First-principles data

Crystal; Space group; Case; Theory; Result
BaCu2O4; I41/a; neutral Ba vacancy, 28-atom cell; HLE17; "net spin magnetisation per cell 2 μ_B; max. atomic spin moment ms 0.413 μ_B"
MgLaIr2Ge2; P-3m1; (10-10) surface, 15.0 Å film; rMS-RPBEl; workfunction 4.43 eV